Computed values

compound; symmetry; method; volume [Å³ per atom]
CdZn3Te4; I-42m; r2SCAN meta-GGA; 29.9